r²SCAN predicts that Sr2Ag4Al3 (space group Fmmm) has an average net Bader charge per Sr atom of 1.31 e, an average net Bader charge per Ag atom of -0.77 e and an average net Bader charge per Al atom of 0.15 e.
r²SCAN predicts that ZrTa2Mn9 (space group R-3m) has a theoretical band gap of 0.00 eV.
r²SCAN gives Ba3Ga2SnGe (space group Imm2) (remark: metallic, and in good metals electrons carry most of the heat) a Pugh ratio (K/G) of 1.51, a compressional wave velocity of 3.52 km/s, a transverse acoustic velocity of 2.09 km/s, a Debye velocity of 2.31 km/s, a Debye temperature θ_D of 214 K and a glass limit of κ_lat of 0.41 W/m-K.
r²SCAN+rVV10 predicts that La8SiSe4S3 (space group R-3m) has a shortest La–S bond length of 2.94 Å, a shortest La–Si bond length of 2.95 Å and a shortest La–Se bond length of 3.08 Å.
r²SCAN predicts that Mg4Ag3Al (space group P4/mmm) has an imaginary dielectric function ε_2 (interband only) at 0.5 eV of 72, an imaginary dielectric function ε_2 (interband only) at 0.75 eV of 35, an imaginary dielectric function ε_2 (interband only) at 1 eV of 26, an imaginary dielectric function ε_2 (interband only) at 1.25 eV of 39, an imaginary dielectric function ε_2 (interband only) at 1.5 eV of 38 and an imaginary dielectric function ε_2 (interband only) at 2 eV of 17.
r²SCAN+rVV10 gives Rb2Cd2PdBr8 (space group C2/m) an average net Bader charge per Rb atom of 0.85 e, an average net Bader charge per Cd atom of 1.08 e, an average net Bader charge per Pd atom of 0.44 e and an average net Bader charge per Br atom of -0.54 e.
r²SCAN gives LaMg6Ga2 (space group P4/mmm) a wavelength of the reflectance dip of 670 nm and a reflectivity at the dip of 68 %.
r²SCAN predicts that Ti4Ru5Ga (space group P4/mmm) has an imaginary dielectric function ε_2 (interband only) at 0.5 eV of 22, an imaginary dielectric function ε_2 (interband only) at 0.75 eV of 13, an imaginary dielectric function ε_2 (interband only) at 1 eV of 7.1, an imaginary dielectric function ε_2 (interband only) at 1.25 eV of 12, an imaginary dielectric function ε_2 (interband only) at 1.5 eV of 23 and an imaginary dielectric function ε_2 (interband only) at 2 eV of 33.